Calculated properties

An O atom (bonded to 2 In and 1 Ga; 2.50 Å from the defect) at interstitial H (charge +1; as a hydroxyl; nearest metals In at 2.6 Å, Zn at 2.7 Å, In at 2.8 Å, Ga at 3.0 Å and In at 3.1 Å) in amorphous InGaZnO4 of low density (5.53 g/cm³) was studied in LAK on r2SCAN geometries (remark: such values missed their lab check; a learned potential made the glass), where its electric quadrupole coupling constant C_Q of the O-17 nucleus equals 4.93 MHz.